Computed values

1. C₂H₅(ads) on Rh(111) with an initial EtCp coverage of 1.9 per nm², periodic surface cell of 1.57 square nanometres: RPBE//rev-vdW-DF2 (remark: the same calculation in rev-vdW-DF2 missed its lab check on clean surfaces) formation energy referenced to gas-phase CH₄ and H₂ 1.63 eV
2. O vacancy in amorphous In2O3 (in cells of 150 atoms), mean over sites, EF = E_CBM, vs. ½O₂: HSE06 hybrid DFT (remark: a learned potential made the glass; not checked against measurements; some of its traps are shallow in r2SCAN, and may ionise in a larger cell) E_f (q = 0) 3.12 eV